interstitial Cl in amorphous In-Zn oxide (In:Zn = 1:3), at a site where it rests at charge -1 as a chloride ion, with Cl bonded to Zn at 2.23 Å, Zn at 2.63 Å, Fermi level at the conduction band minimum, against ½Cl2 / HISS (remark: a learned potential made the glass; not checked against measurements; one site in one model) / ΔEf (charge -1): -0.85 eV
hole-induced peroxide defect (self-trapped holes, net charge +2) in amorphous InGaZnO4 generated by melt quenching at 3 K/ps, on atoms within a few Å of an O site at the top of the valence band, originally bonded to Zn at 1.89 Å, Zn at 1.94 Å, Zn at 1.99 Å, Zn at 2.10 Å, Fermi level at the conduction band minimum, against the perfect film / HISS (remark: a learned potential made the glass; not checked against measurements, and a related check on crystals missed; one site in one model) / ΔEf (charge +2): 3.66 eV
SiClOC(CH3)(CHC(CH3)(O))/NiSi2(111) (Si-terminated) / optB88-vdW//rev-vdW-DF2 (remark: the same calculation in rev-vdW-DF2 missed its lab check) / formation energy with gas-phase CH4, H2O, SiH4, HCl and H2 molecules as reference: 2.17 eV
CH2CH on the Al/Ni-terminated (110) surface of NiAl / rev-vdW-DF2 (remark: this method missed its lab check) / E_form using CH4 gas and H2 gas as references: 2.38 eV
CCCCC adsorbed on Si-terminated C54-TiSi2(111) / rev-vdW-DF2 (remark: this method missed its lab check) / E_form using CH4 gas and H2 gas as references: 8.01 eV
CHCHC on the Ni/Si-terminated (111) surface of NiSi / RPBE//rev-vdW-DF2 (remark: the same calculation in rev-vdW-DF2 missed its lab check) / E_form using CH4 gas and H2 gas as references: 4.32 eV
Mo(NH3)(CO)6 on Mo/N-terminated β-Mo2N(001) / optB88-vdW//rev-vdW-DF2 (remark: the same calculation in rev-vdW-DF2 missed its lab check) / E_form (ref. Mo(s), CH4(g), H2O(g), NH3(g), H2(g)): 8.00 eV
Si2 on the Al/Ir-terminated (110) surface of IrAl / RPBE//rev-vdW-DF2 (remark: the same calculation in rev-vdW-DF2 missed its lab check) / E_form using SiH4 gas and H2 gas as references: -0.52 eV
Ir(cyclo[CCHCHCHCH])(ads) on iridium (111) / rev-vdW-DF2 (remark: this method missed its lab check) / formation energy (reference species: Ir(s), CH4(g), H2(g)): 6.04 eV
P2 on the Al/Sc-terminated (111) surface of Al3Sc / RPBE//rev-vdW-DF2 (remark: the same calculation in rev-vdW-DF2 missed its lab check) / E_form using PH3 gas and H2 gas as references: -1.29 eV
amorphous indium zinc oxide (In:Zn = 2:1 in atomic ratio) with interstitial chlorine, site that at charge -1 holds Cl as chloride bridging one Zn cation at 2.60 Å and two In cations at 2.62 and 2.86 Å, Fermi energy at the conduction band bottom, half of one Cl2 molecule as reference / HSE06 (relaxed in HSE06) (remark: a learned potential made the glass; not checked against measurements; one site in one model; includes a lasting rearrangement of the glass) / ΔEf (charge -1): -1.02 eV
CH3CCCCH2 adsorbed on Co/Si-terminated CoSi2(110) / r2SCAN+rVV10//rev-vdW-DF2 (remark: the same calculation in rev-vdW-DF2 missed its lab check) / E_form using CH4 gas and H2 gas as references: 5.70 eV
CH2ICH adsorbed on W(110) / rev-vdW-DF2 (remark: this method missed its lab check; some starts fell apart, so it may be short-lived) / formation energy taking CH4(g), HI(g) and H2(g) as reference states: 0.52 eV
N vacancy near the interface of a SiO2 layer on top of Si3N4, d = 1.8 Å into a-Si3N4 from interface 1, 3 Si nearest neighbors, EF − EV(a-Si3N4) = 0, N2-molecule chemical potential / r²SCAN (remark: one site in one model; not checked against measurements) / ΔEf, charge state -1: 6.22 eV
SiN(C(CH3)(NCH3))(CH3) on Ni(111) / optB88-vdW//rev-vdW-DF2 (remark: the same calculation in rev-vdW-DF2 missed its lab check) / formation energy w.r.t. CH4(g) + NH3(g) + SiH4(g) + H2(g): 2.17 eV
PH2 adsorbed on Al/Rh-terminated RhAl(110) / rev-vdW-DF2 (remark: this method missed its lab check) / E_form using PH3 gas and H2 gas as references: -1.70 eV
(O2)_i in a-GaZnO (Ga:Zn = 1:1), at a void-edge site hosting molecular O2 (S = 1) at q = 0, neither O coordinated to a metal, EF = EC, O2 gas reference / HSE06 (relaxed in HSE06) (remark: a learned potential made the glass; not checked against measurements, and a related check on crystals missed; without dispersion; one site in one model) / ΔEf (charge 0): 1.13 eV / ΔEf (charge -1): 0.44 eV
N on O's site in amorphous In-Ga oxide (In:Ga = 1:2), at an O site originally bonded to Ga at 1.84 Å, In at 2.11 Å, In at 2.19 Å, Fermi level at the conduction band minimum, against ½N2 and ½O2 / HISS (remark: a learned potential made the glass; not checked against measurements, and a related check on crystals missed; a single hole may be bound too weakly; one site in one model) / ΔEf (charge 0): 4.67 eV
substitutional F on the O site in amorphous In-Ga-O (In:Ga = 2:1), O site, d(O–Ga) = 1.92, 1.94 Å and d(O–In) = 2.06 Å in the pristine structure, EF = E_CBM, chemical potentials from ½F2 and ½O2 / HISS (remark: a learned potential made the glass; not checked against measurements; one site in one model; includes a lasting rearrangement of the glass) / ΔEf (charge +1): -1.36 eV
O-precovered Mo(110) (6.2 O per nm²) with adsorbed CHOH, simulation cell of 1.12 nm² in the surface plane / rev-vdW-DF2 (remark: this method missed its lab check on clean surfaces) / formation energy taking CH4(g), H2O(g) and H2(g) as reference states: 1.20 eV
Ru(10-15) with adsorbed CCHCHCC / r2SCAN+rVV10//rev-vdW-DF2 (remark: the same calculation in rev-vdW-DF2 missed its lab check) / E_form using CH4 gas and H2 gas as references: 4.77 eV
Cu(111) with adsorbed CH3C(CH)NC(CH3)(O)O / optB88-vdW//rev-vdW-DF2 (remark: the same calculation in rev-vdW-DF2 missed its lab check) / formation energy w.r.t. CH4(g) + NH3(g) + H2O(g) + H2(g): 6.69 eV
N on O's site in amorphous Ga-Zn oxide (Ga:Zn = 5:1), at an O site originally bonded to Ga at 1.80 Å, Ga at 1.83 Å, Zn at 2.03 Å, Fermi level at the conduction band minimum, against ½N2 and ½O2 / HSE (remark: a learned potential made the glass; not checked against measurements, and a related check on crystals missed; one site in one model) / ΔEf (charge +1): 6.32 eV / ΔEf (charge -1): 3.41 eV
SiH2CH3 adsorbed at the (011) face of PtSi with Si termination (axis convention b < a < c) / RPBE//rev-vdW-DF2 (remark: the same calculation in rev-vdW-DF2 missed its lab check) / formation energy taking CH4(g), SiH4(g) and H2(g) as reference states: -0.23 eV